ordered KSn<sub>2</sub>Se<sub>2.5</sub>S<sub>1.5</sub> in P1, triclinic by PET-MAD-S 1.6 (machine-learned potential) -> Voigt–Reuss–Hill shear modulus 8.42 GPa, E<sub>Hill</sub> 21.70 GPa, maximum zone-centre vibrational frequency of the computational cell 356.1 cm^-1, excess enthalpy over a mechanical mixture of Cm KSn<sub>2</sub>Se<sub>4</sub> and Cm KSn<sub>2</sub>S<sub>4</sub> 1.346 meV atom⁻¹, ν<sub>H</sub> 0.289, longitudinal sound velocity v<sub>l</sub> (polycrystalline) 2.707 km s⁻¹
Pt<sub>3</sub>B in P6<sub>3</sub>22, hexagonal, O replacing B (O<sub>B</sub>), site fraction 1/6 by DFT (PBEsol) -> density of states within about 0.4 eV of the Fermi energy 0.585 states/eV per atom
Ni6GeTe2 in I4mm by SevenNet-l3i5 (machine-learned potential) -> elastic tensor component C<sub>44</sub> 27.49 GPa, ν<sub>H</sub> 0.372, longitudinal sound velocity v<sub>l</sub> (polycrystalline) 4.038 km s⁻¹, S-wave velocity of the polycrystalline material 1.825 km s⁻¹, elastic Debye temperature θ<sub>D</sub> 250.4 K
BaSbH in P1, triclinic by SOGGA11-X -> theoretical maximum bandgap in the neighbourhood of the Fermi energy 2.466 eV, theoretical electronic gap between occupied and empty levels 2.466 eV
Al<sub>2</sub>InSi<sub>3</sub>C<sub>3</sub>N<sub>3</sub> in P31m, trigonal by r2SCAN meta-GGA -> longitudinal sound velocity v<sub>l</sub> (polycrystalline) 9.717 km s⁻¹, S-wave velocity of the polycrystalline material 5.819 km s⁻¹, elastic Debye temperature θ<sub>D</sub> 860.5 K
ordered SrS<sub>0.25</sub>Te<sub>0.125</sub>Se<sub>0.625</sub> in Immm, orthorhombic by DFT (PBEsol) -> volume 29.7 Å³ per atom
Ta<sub>5</sub>VCN<sub>5</sub> in P3m1, trigonal by PBEsol+DMFT -> largest long-lived d-shell local moment in the paramagnetic state 0.060 μB, largest unscreened (instantaneous) d-shell local moment 1.690 μB
ordered Hf<sub>0.5</sub>Ti<sub>0.5</sub>MoN in Imma, orthorhombic by MACE-MPA-0 (machine-learned potential) -> volume 12.5 Å³ per atom
Ba<sub>2</sub>MgAu<sub>6</sub>Si (10-10) in R-3m, rhombohedral, 7.8 Å thick by HSE06 hybrid DFT (remark: doubtful: it includes the strain energy of another functional's geometry) -> surface formation energy 0.60 J m-2
ordered BeSi<sub>0.25</sub>Ge<sub>0.75</sub>P<sub>0.5</sub>Sb<sub>0.5</sub>As in P1, triclinic by r2SCAN meta-GGA -> excess enthalpy over a mechanical mixture of P1 Be<sub>2</sub>Ge<sub>2</sub>PSbAs<sub>2</sub> and P1 Be<sub>2</sub>Si<sub>2</sub>PSbAs<sub>2</sub> 0.261 meV atom⁻¹
β-indium(II) selenide in P6<sub>3</sub>/mmc, hexagonal, Cd replacing Se (Cd<sub>Se</sub>), site fraction 1/16 by vdW-DF2 (remark: doubtful) -> substitution energy E<sub>sub</sub> 1.72 eV
VSnO<sub>4</sub> in I4<sub>1</sub>md, tetragonal by HSE03 -> magnetic moment per atom 0.17 μB/atom
Co<sub>3</sub>ZnGa<sub>2</sub> in P4/mmm, tetragonal by DFT (PBEsol) -> theoretical energy gap 0.00 eV
Fe<sub>3</sub>S<sub>8</sub> in R-3, rhombohedral, neutral S vacancy (V<sub>S</sub>) (3-fold site), in the sulfur-rich limit, using a cell of 33 atoms by PET-OMat-S (machine-learned potential) -> energy of formation 1.93 eV
RuP<sub>3</sub> in P-1, triclinic, Sn replacing P (Sn<sub>P</sub>) (site 4 of 6), site fraction 1/36 by r2SCAN meta-GGA -> lattice constant a 5.916 Å, length of lattice vector b 6.002 Å, lattice constant c 8.146 Å, ⟨d⟩ from the doped site to its 4 NNs 2.450 Å, per-atom volume change ΔV/V<sub>0</sub> 1.698 %
Mg2Zn3S4Se in I-4m2, (100) surface, 5.8 Å film by r2SCAN+D3(BJ) -> ionization energy 5.99 eV